- Ti3Mn (Immm), at 4.5 GPa: DFT-r2SCAN longest distance from Ti to its first shell of neighbours 3.019 Å, change in volume -2.925 %
- BAl3Sb4 (R3m): DFT-r2SCAN volume 26.7 Å³ per atom
- ZrRh₅ intermetallic (P2/m): PBEsol+DMFT largest lasting moment of a d shell in the paramagnet 0.131 μB, largest instantaneous moment of a d shell 1.285 μB, mass enhancement of the quasiparticles 1.200
- CsIrTe2 (R-3m): SevenNet-l3i5 (machine-learned potential) shear modulus (Hill average) 18.08 GPa, Young's modulus (Hill average) 48.19 GPa, elastic constant C11 83.63 GPa, elastic constant C12 30.76 GPa, elastic constant C13 34.07 GPa, elastic constant C33 68.28 GPa
- strontium zirconium titanium oxide Sr₂ZrTiO₆ (C2/m), -1.6% equibiaxial strain in (001): DFT-PBEsol volume 12.5 Å³ per atom
- chalcopyrite zinc tin diarsenide (I4̄2d): rev-vdW-DF2 theoretical band gap 0.00 eV; vs experiment: band gap 0.73 eV (chalcopyrite, at Γ)
- MgMo2Si2 (P4/mbm): DFT-r2SCAN density of states within about 0.2 eV of the Fermi level 0.144 states/eV per atom
- L21 FeCo₂Ga, -1.5% [111] uniaxial strain: DFT (LDA) density of states within about 0.2 eV of the Fermi level 0.368 states/eV per atom, mean Fermi velocity 4.905 10⁵ m/s, spin polarisation near the Fermi level 24.03 %, largest spin moment on one atom 2.648 μB
- TiWGe (P-62m): PET-OMAD-S (machine-learned potential) (remark: without LO-TO splitting) highest zone-center phonon 316 cm⁻¹
- CsCl-type VRu, -1% equibiaxial strain in (111): HISS density of states within about 0.2 eV of the Fermi level 0.922 states/eV per atom, mean Fermi velocity 4.895 10⁵ m/s, energy relative to the unstrained cell -8.496 meV/atom, mean in-plane stress, positive in tension 0.166 GPa
- gallium aluminum nitride GaAl₂N₃ (Immm): DFT-PBEsol lowest optical phonon at the zone centre (negative if imaginary) 192.2 cm⁻¹
- cadmium mercury telluride Cd₂Hg₅Te₇ (R3m): DFT-HSE06 (remark: doubtful: it includes the strain energy of another functional's geometry) formation energy -0.37 eV per atom